Task: estimate the one-shot HSE06 on r²SCAN+rVV10 orbitals and geometries result for a freestanding (111)-oriented HfO2 thin film 5 cation layers thick, cut from the ferroelectric orthorhombic Pca2_1 phase (polar axis [001], (1×2) surface cell of 90 Å² with 1 × (OH⁻ adsorbed on the P+ surface, H⁺ on the P− surface)) (remark: this method missed its lab check; sensitive to the arrangement of H; the k-mesh can miss a band edge).
Answer: depth of the bulk valence band maximum below the vacuum level of the positive polar face 7.37 eV and IE from the bulk valence band edge (P⁻ face) 8.28 eV